crystal  space group  system  method  remark  average volume per atom [Å³/atom]
S1 Se5 Sn7 Te1  R3m  -  r2SCAN meta-GGA  -  27.5
Ga6 Mg1 Sc1  P4/mmm  -  PET-OMat-S (machine-learned potential)  -  18.2
As2 Ca1 Ni2  P4/nmm  biaxial ε∥ = -4.5%, (001) plane  PET-OMAD-S (machine-learned potential)  -  15.4
W2Cr3N5  P-6m2  -  TM  -  9.0
H2 S1 Se3 V2  R3m  -  PET-OMAD-S+D3(BJ) (machine-learned potential)  doubtful: it relaxed to a cell whose proportions differ from the given one's by over 8%  13.1
Co1 O6 Sb1 Sr2  I4/m  -  r2SCAN-L  not the ground state  12.6
Ca3 O1 Zn1  Pm3̄m  biaxial ε∥ = +1%, (110) plane  DFT-LDA  -  20.9
Cd3 Cl3 Sb1  Pm3̄m  -  PET-OMat-S (machine-learned potential)  -  27.3
Al1 Mo8 Ni1 W2  P1̄  -  HSE06 hybrid DFT  -  15.1
SrCaNI  R-3m  -  BEEF-vdW  -  25.8
As6 Ba3 Ir3 Ni1 Ru2  F222  biaxial ε∥ = -1.2%, (100) plane  MACE-MPA-0 (machine-learned potential)  -  21.5
C5H4N2O3Se2  P-1  -  PET-OMAD-S+D3(BJ) (machine-learned potential)  -  11.0